{"formula": "t-HfO2 (100) slab in vacuum (P42/nmc, 8 cation layers)", "case": "indexed in a 3.6 × 3.6 × 5.2 Å basis, double-sided HF adsorption, 1 per side per 37 Å² cell", "xc": "HSE06 on r2SCAN+rVV10 geometries", "remark": "not checked against measurements; it may have no barrier to the lower form; sensitive to the arrangement of H; only metastable; the k-mesh can miss a band edge", "electron affinity (from the bulk band edge, mean of both faces) [eV]": 2.12}